{"formula": "W4AlC", "sg": "I422, no. 97", "xc": "MS-PBEl", "density of states within about 0.4 eV of the Fermi energy [states/eV per atom]": 0.587}
{"formula": "Ni6Ga4AlIn", "sg": "I4/mmm, no. 139", "xc": "rMS-RPBEl", "density of states within about 0.4 eV of the Fermi energy [states/eV per atom]": 0.432}
{"formula": "PbNbP2O8", "sg": "C2/m, no. 12", "xc": "WC", "remark": "doubtful: a missing or small moment may come from starting with too little spin, or none", "density of states within about 0.4 eV of the Fermi energy [states/eV per atom]": 0.453}
{"formula": "Ba2SrMgO", "sg": "P4/mmm, no. 123", "xc": "vdW-DF", "density of states within about 0.4 eV of the Fermi energy [states/eV per atom]": 0.728, "Hill shear modulus [GPa]": 16.95, "polycrystalline Young's modulus (Hill) [GPa]": 43.41, "largest normal-mode wavenumber at the simulation cell's Brillouin-zone center [cm-1]": 262.3, "Poisson's ratio (Voigt–Reuss–Hill average)": 0.280, "longitudinal sound speed in the polycrystalline material [km s⁻¹]": 3.766}
{"formula": "NbNi", "sg": "P4/nmm, no. 129", "xc": "PBEsol", "density of states within about 0.4 eV of the Fermi energy [states/eV per atom]": 0.724}
{"formula": "Hf4NbWAl6", "sg": "C2/m", "xc": "PBEsol", "density of states within about 0.4 eV of the Fermi energy [states/eV per atom]": 0.600, "Hill shear modulus [GPa]": 63.14, "polycrystalline Young's modulus (Hill) [GPa]": 163.6, "Poisson's ratio (Voigt–Reuss–Hill average)": 0.295, "longitudinal sound speed in the polycrystalline material [km s⁻¹]": 4.861, "transverse wave speed cT in a polycrystalline solid [km s⁻¹]": 2.621}
{"formula": "TaNiB4", "sg": "Cmmm, no. 65", "xc": "LDA", "density of states within about 0.4 eV of the Fermi energy [states/eV per atom]": 0.350}
{"formula": "HfTiNbSe6", "sg": "R3", "xc": "r2SCAN", "density of states within about 0.4 eV of the Fermi energy [states/eV per atom]": 0.460}
{"formula": "TaNbW8Mo2", "sg": "Cm, no. 8", "xc": "optB86b-vdW", "density of states within about 0.4 eV of the Fermi energy [states/eV per atom]": 0.449}
{"formula": "NiPtPd8Bi2", "sg": "C2/m", "case": "at 1.5 GPa", "xc": "r2SCAN+SOC", "density of states within about 0.4 eV of the Fermi energy [states/eV per atom]": 0.820}
{"formula": "Mg6TiNb2Pb3", "sg": "C2/m", "xc": "OFR2", "density of states within about 0.4 eV of the Fermi energy [states/eV per atom]": 0.621, "excess enthalpy over a mechanical mixture of P4/mmm Mg2TiPb and P4/mmm Mg2NbPb [meV atom⁻¹]": -2.558}
{"formula": "Sc2ZrTiAu8", "sg": "I4/mmm, no. 139", "xc": "HSEsol", "density of states within about 0.4 eV of the Fermi energy [states/eV per atom]": 0.232, "spin polarization ratio near the Fermi energy [%]": 1.56, "largest single-site spin moment (m_max) [Bohr magnetons]": 0.939}
{"formula": "MgCo6P4", "sg": "P-6m2, no. 187", "xc": "PBEsol", "density of states within about 0.4 eV of the Fermi energy [states/eV per atom]": 0.568}
{"formula": "PdNi2Zn3", "sg": "P4/mmm", "xc": "vdW-DF3-opt1", "density of states within about 0.4 eV of the Fermi energy [states/eV per atom]": 0.371}
{"formula": "Cu2HgSnTe2Se2", "sg": "Fmm2", "xc": "r2SCAN", "density of states within about 0.4 eV of the Fermi energy [states/eV per atom]": 0.157, "largest normal-mode wavenumber at the simulation cell's Brillouin-zone center [cm-1]": 207.9, "excess enthalpy over a mechanical mixture of I-42m Cu2HgSnTe4 and I-42m Cu2HgSnSe4 [meV atom⁻¹]": 16.69}
{"formula": "Sr2Pd2Mn2SiGe3", "sg": "C2", "xc": "r2SCAN", "density of states within about 0.4 eV of the Fermi energy [states/eV per atom]": 0.415, "spin polarization ratio near the Fermi energy [%]": 20.25, "largest normal-mode wavenumber at the simulation cell's Brillouin-zone center [cm-1]": 297.1, "largest single-site spin moment (m_max) [Bohr magnetons]": 3.825, "excess enthalpy over a mechanical mixture of I-4m2 SrPdMnGe2 and I-4m2 SrPdMnSi2 [meV atom⁻¹]": -1.615}